Computed values

[DFT (PBEsol)] Sr3Zn8Ga3 (C2/m), neutral Zn vacancy (6-fold site), 28-atom cell: electronic DOS in a window of about ±0.4 eV centered on the Fermi energy = 0.427 states/eV per atom
[r2SCAN meta-GGA] ZrSi2 (C2/c, monoclinic), In(Si) (next to 4 Si and 4 Zr), substitution level 1/20: unit-cell parameter a = 3.715 angstrom, b lattice parameter = 14.93 angstrom, c-axis lattice parameter = 3.682 angstrom, average distance from the impurity site to the 8 nearest atoms = 2.814 angstrom, ΔV_atom/V_atom = 1.567 %
[rev-vdW-DF2] 1T-TiTe2 (P-3m1, trigonal), vanadium-for-Ti substitution, substitution level 1/9: ΔE_sub = 1.31 eV
[r²SCAN+SOC] CuPt2(001) slab (I4/mmm, tetragonal), d_slab = 22.3 Å: work function φ = 5.70 eV
[r²SCAN+rVV10] LiLuTe2 (P-3m1): calculated largest energy gap near the Fermi level = 1.273 eV, calculated E_LUMO − E_HOMO = 1.273 eV
[DFT (PBEsol)] AuNiBa6(11-20) slab (P-31c, trigonal), d_slab = 7.7 Å: work function φ = 2.34 eV
[HISS] AgNi2Co3(11-20) slab (P-6m2, hexagonal), d_slab = 3.8 Å (remark: doubtful: the cells may be in different spin or electronic states, so their differences needn't come from the stated change): electronic DOS in a window of about ±0.2 eV centered on the Fermi energy = 0.228 states/eV per atom, DOS spin polarization near EF = 16.61 %, maximum site-projected spin moment = 2.220 μ_B
[DFT (PBEsol)] In3Ag7 (C2/m, monoclinic): V/N = 18.0 Å^3/atom